First-principles data

formula	case	method	remark	result
NH₂/NH-terminated amorphous Si₃N₄ (4.3 NH₂/nm², 4.3 NH/nm²)	reaction N-H* + HfCl4 → N-HfCl3* + HCl at a full inhibitor layer of phenol (bound by phenol → C6H5O* + H*; 1.7 per nm²), less one molecule per cell,, 1.16 nm² slab cell, gas phase at 10 Pa	transition-state theory on optB88-vdW//r2SCAN+rVV10	not checked against measurements; its edge-sharing tetrahedra may be unusually reactive; one patch of a glass that a learned potential made; the slab has a lower form; with estimated vibrations	log10 of the net rate per site in s⁻¹, ignoring competing reactions (150 °C) 2.9; log10 of the net rate per site in s⁻¹, ignoring competing reactions (250 °C) 4.1; log10 of the net rate per site in s⁻¹, ignoring competing reactions (350 °C) 4.1
Cu₂O(100) with 5.6×10¹⁴ cm⁻² bridging OH (copper native oxide model)	reaction HfCl4 → HfCl4* (between the inhibitors) at a full inhibitor layer of 3-hexyne (bound by hexyne + H* → C6H11*; 2.8 per nm²), 1.43 nm² slab cell, gas phase at 10 Pa	transition-state theory on HSE06-D3(BJ)//r2SCAN+rVV10	not checked against measurements; a lower path may exist; from a constrained structure, not a true saddle; the top may be a constrained point on the way into the layer; with estimated vibrations	log10 of the net rate per site in s⁻¹, ignoring competing reactions (150 °C) -2.7; log10 of the net rate per site in s⁻¹, ignoring competing reactions (250 °C) -0.2; log10 of the net rate per site in s⁻¹, ignoring competing reactions (350 °C) -0.1
Si(100)-(2×1), with one H on each dimer atom, carrying the product of Mo(MeCp)(CO)2(NO) → Mo(MeCp)(CO)(NO)* + CO	reaction MoH(MeCp)(CO)(NO)* + H2 → MoH2(CO)(NO)* + MeCpH, 1.18 nm² slab cell, gas phase at 10 Pa	transition-state theory on ωB97M-V//r2SCAN+rVV10	not checked against measurements; a lower path may exist; other bonds change too; the product can fall back, so it assumes a further step that takes 1 s	log10 of the net rate per site in s⁻¹, ignoring competing reactions (150 °C) -28.0; log10 of the net rate per site in s⁻¹, ignoring competing reactions (250 °C) -22.9; log10 of the net rate per site in s⁻¹, ignoring competing reactions (350 °C) -18.1; log10 of the net rate per site in s⁻¹, ignoring competing reactions (450 °C) -14.6
amorphous Al₂O₃ with 7.2 OH/nm²	reaction SiMe2(NMe2)2 → SiMe2(NMe2)* + NMe2* (with one of the surface's OH pulled off it and onto the Si in the product's settled form, so that the unit has no bond to the surface; SiMe2(NMe2)2 = bis(dimethylamino)dimethylsilane), 1.11 nm² slab cell, gas phase at 10 Pa	transition-state theory on ωB97M-V//r2SCAN+rVV10	r2SCAN+rVV10 missed its lab check on sticking probabilities; a product has no bond to the surface, and might desorb; one patch of a glass that a learned potential made; other bonds change too; the product can fall back, so it assumes a further step that takes 1 s; the saddle covers only part of the step; the slab has a lower form; with estimated vibrations	log10 of the net rate per site in s⁻¹, ignoring competing reactions (150 °C) -9.5; log10 of the net rate per site in s⁻¹, ignoring competing reactions (250 °C) -8.6; log10 of the net rate per site in s⁻¹, ignoring competing reactions (350 °C) -8.1; log10 of the net rate per site in s⁻¹, ignoring competing reactions (450 °C) -8.7
hydroxylated monoclinic ZrO2(-111), with 4.5 bridging OH per nm²	reaction MoCl5 → MoCl4* + Cl* at a full inhibitor layer of ethanol (bound by EtOH + OH* → C2H5O* + H2O; 4.5 per nm²), less one molecule per cell,, 1.33 nm² cell, gas at 10 Pa	transition-state theory on r2SCAN+rVV10	not checked against measurements; from a constrained structure, not a true saddle; in the adsorbed product the ligand only bridges to the surface; no saddle was found; other bonds change too; the product can fall back, so it assumes a further step that takes 1 s; with estimated vibrations	log10 of the net rate per site in s⁻¹, ignoring competing reactions (250 °C) 4.1; log10 of the net rate per site in s⁻¹, ignoring competing reactions (400 °C) 4.1; log10 of the net rate per site in s⁻¹, ignoring competing reactions (550 °C) 2.3
clean Ru(0001)	reaction [C4H10Si]* + Ru(tmm)(CO)3 → [C4H10Si]Ru(tmm)(CO)2* + CO (Ru(tmm)(CO)3 = tricarbonyl(trimethylenemethane)ruthenium) at a full inhibitor layer of butylsilane (bound by SiH3(nBu) → SiC4H10* + H2; 6.3 per nm²), less one molecule per cell,, 1.57 nm² slab cell, gas phase at 10 Pa	transition-state theory on r2SCAN+rVV10	not checked against measurements; a structure isn't fully relaxed; from a constrained structure, not a true saddle; the final products' energy is unknown; the reference layer relaxed to a lower form; with estimated vibrations	log10 of the net rate per site in s⁻¹, ignoring competing reactions (150 °C) -76.7; log10 of the net rate per site in s⁻¹, ignoring competing reactions (250 °C) -62.3; log10 of the net rate per site in s⁻¹, ignoring competing reactions (350 °C) -52.4
4H-SiC(0001) with each outermost Si atom capped by a single OH	reaction O-H* + Hf(MeCp)2Me(OMe) → O-Hf(MeCp)2(OMe)* + CH4 (Hf(MeCp)2Me(OMe) = methoxo(methyl)bis(methylcyclopentadienyl)hafnium), 0.98 nm² slab cell, gas phase at 10 Pa	transition-state theory on rev-vdW-DF2//r2SCAN+rVV10	this method missed its lab check on sticking probabilities; on the hexagonally stacked one of this polytype's two terraces; the saddle may be that of another motion	log10 of the net rate per site in s⁻¹, ignoring competing reactions (150 °C) -11.4; log10 of the net rate per site in s⁻¹, ignoring competing reactions (250 °C) -10.1; log10 of the net rate per site in s⁻¹, ignoring competing reactions (350 °C) -9.2; log10 of the net rate per site in s⁻¹, ignoring competing reactions (450 °C) -8.5
bare cubic TaN(100), distorted	reaction HfCp2Cl2 → C10H9Cl2Hf* + H* (by C-H scission, with the H going to the surface's N; HfCp2Cl2 = dichlorobis(cyclopentadienyl)hafnium), 1.54 nm² slab cell, gas phase at 10 Pa	transition-state theory on r2SCAN+rVV10	this method missed its lab check on sticking probabilities; a structure isn't fully relaxed; its electronic state is in doubt; the ideal slab's distortion is peculiar to this cell; the product can fall back, so it assumes a further step that takes 1 s; with estimated vibrations	log10 of the net rate per site in s⁻¹, ignoring competing reactions (150 °C) -3.2; log10 of the net rate per site in s⁻¹, ignoring competing reactions (250 °C) -2.6; log10 of the net rate per site in s⁻¹, ignoring competing reactions (350 °C) -2.2; log10 of the net rate per site in s⁻¹, ignoring competing reactions (450 °C) -1.9
a-MoO₃ surface (4.1 OH nm⁻²) representing the native oxide of molybdenum	reaction Mo(C6H6)2 → C12H11Mo* + H* (by C-H scission, and then H2O leaves to the gas, taking the surface's OH with it), 1.46 nm² slab cell, gas phase at 10 Pa	transition-state theory on HSE06-D3(BJ)//r2SCAN+rVV10	r2SCAN+rVV10 missed its lab check on sticking probabilities; a higher saddle may lie on the way; a lower path may exist; a structure isn't fully relaxed; an upper limit; its electronic state is in doubt; one patch of a glass that a learned potential made; other bonds change too; the path was followed in a higher electronic state	log10 of the net rate per site in s⁻¹, ignoring competing reactions (150 °C) 3.0; log10 of the net rate per site in s⁻¹, ignoring competing reactions (250 °C) 4.1; log10 of the net rate per site in s⁻¹, ignoring competing reactions (350 °C) 4.1; log10 of the net rate per site in s⁻¹, ignoring competing reactions (450 °C) 4.1
clean Mo(110)	reaction [C5H7O2]* + MoF6 → F* + [C5H7O2]MoF5* at a full inhibitor layer of acetylacetone (enol) (bound by Hacac → C5H7O2* + ½ H2; 3.3 per nm²), 1.54 nm² slab cell, gas phase at 10 Pa	transition-state theory on r2SCAN+rVV10	not checked against measurements; each molecule is taken to wait as the bound ion; the adsorbed precursor is ionized, so this holds only at about one per cell; the product can fall back, so it assumes a further step that takes 1 s; with estimated vibrations	log10 of the net rate per site in s⁻¹, ignoring competing reactions (250 °C) -13.8; log10 of the net rate per site in s⁻¹, ignoring competing reactions (400 °C) -8.2; log10 of the net rate per site in s⁻¹, ignoring competing reactions (550 °C) -7.0
bare W(110)	reaction [C6H5O3P]H* + HfCl4 → [C6H5O3P]HfCl3* + HCl at a full inhibitor layer of phenylphosphonic acid (bound by PhPO3H2 → PC6H6O3* + ½ H2; 2.0 per nm²), 1.48 nm² cell, gas at 10 Pa	transition-state theory on optB88-vdW//r2SCAN+rVV10	not checked against measurements; with estimated vibrations	log10 of the net rate per site in s⁻¹, ignoring competing reactions (150 °C) 4.1; log10 of the net rate per site in s⁻¹, ignoring competing reactions (250 °C) 4.0; log10 of the net rate per site in s⁻¹, ignoring competing reactions (350 °C) 3.7
amorphous TiO2 with 4.1 OH per nm², carrying the product of O-H* + Mo(cht)(CO)3 → O-Mo(CO)3(cht·H)*	reaction Mo(CO)3(cht·H)* + H2 → MoH(CO)3(cht·H)* + H* (with that H on an atom that held the fragment), 1.46 nm² cell, gas at 10 Pa	transition-state theory on ωB97M-V//r2SCAN+rVV10	not checked against measurements; a higher saddle may lie on the way; one patch of a glass that a learned potential made; the product can fall back, so it assumes a further step that takes 1 s; with estimated vibrations	log10 of the net rate per site in s⁻¹, ignoring competing reactions (150 °C) -8.9; log10 of the net rate per site in s⁻¹, ignoring competing reactions (250 °C) -8.4; log10 of the net rate per site in s⁻¹, ignoring competing reactions (350 °C) -8.0; log10 of the net rate per site in s⁻¹, ignoring competing reactions (450 °C) -7.7
clean Cu(111)	reaction SiH2(NEt2)2 → C8H21N2Si* + H* (by C-H scission; SiH2(NEt2)2 = bis(diethylamino)silane) at a full inhibitor layer of aniline (bound by aniline → C6H6N* + ½ H2; 5.4 per nm²), less one molecule per cell,, 1.48 nm² slab cell, gas phase at 10 Pa	transition-state theory on optB88-vdW//r2SCAN+rVV10	not checked against measurements; assumes that the H is carried off; with estimated vibrations	log10 of the net rate per site in s⁻¹, ignoring competing reactions (150 °C) -20.6; log10 of the net rate per site in s⁻¹, ignoring competing reactions (250 °C) -17.2; log10 of the net rate per site in s⁻¹, ignoring competing reactions (350 °C) -14.9
TiN(100) (clean surface)	reaction RuO4 → RuO3* + O* at a full inhibitor layer of 2,2,6,6-tetramethyl-3,5-heptanedione (enol) (bound by Hthd → C11H19O2* + ½ H2; 1.7 per nm²), 1.78 nm² slab cell, gas phase at 10 Pa	transition-state theory on r2SCAN+rVV10	not checked against measurements; from a constrained structure, not a true saddle; its electronic state is in doubt; no saddle was found; other bonds change too; with estimated vibrations	log10 of the net rate per site in s⁻¹, ignoring competing reactions (150 °C) 4.3; log10 of the net rate per site in s⁻¹, ignoring competing reactions (250 °C) 4.3; log10 of the net rate per site in s⁻¹, ignoring competing reactions (350 °C) 4.2
methylated a-SiO₂ representing SiOCH, with surface densities of 2.8 nm⁻² for Si-CH₃ and 1.4 nm⁻² for OH	reaction C2H3O2* + N2H4 → AcOH + NHNH2* at a full inhibitor layer of acetic acid (bound by AcOH + OH* → C2H3O2* + H2O; 0.7 per nm²), 1.45 nm² slab cell, gas phase at 10 Pa	transition-state theory on rev-vdW-DF2//r2SCAN+rVV10	r2SCAN+rVV10 missed its lab check on layers' densities and losses; a higher saddle may lie on the way; one patch of a glass that a learned potential made; the slab may have a lower form	log10 of the net rate per site in s⁻¹, ignoring competing reactions (150 °C) -2.8; log10 of the net rate per site in s⁻¹, ignoring competing reactions (250 °C) -2.3; log10 of the net rate per site in s⁻¹, ignoring competing reactions (350 °C) -2.0; log10 of the net rate per site in s⁻¹, ignoring competing reactions (450 °C) -1.7
amorphous HfO₂ with 6.7 OH/nm²	reaction O-H* + HfCpCl3 → O-HfCl3* + CpH (HfCpCl3 = trichloro(cyclopentadienyl)hafnium) at a full inhibitor layer of acetic acid (bound by AcOH + OH* → C2H3O2* + H2O; 6.7 per nm²), less one molecule per cell,, 1.19 nm² slab cell, gas phase at 10 Pa	transition-state theory on optB88-vdW//r2SCAN+rVV10	not checked against measurements; a lower path may exist; a surface atom is drawn up, over an unknown barrier; an unconfirmed saddle; one patch of a glass that a learned potential made; the top may be a constrained point on the way into the layer; with estimated vibrations	log10 of the net rate per site in s⁻¹, ignoring competing reactions (150 °C) -7.6; log10 of the net rate per site in s⁻¹, ignoring competing reactions (250 °C) -6.1; log10 of the net rate per site in s⁻¹, ignoring competing reactions (350 °C) -5.4